Sn₂Si₃C₄Ge in P3m1, boron replacing carbon (next to 3 Si and 1 Sn), 1 of 16 replaced by DFT-PBE (remark: doubtful) -> substitutional energy -1.29 eV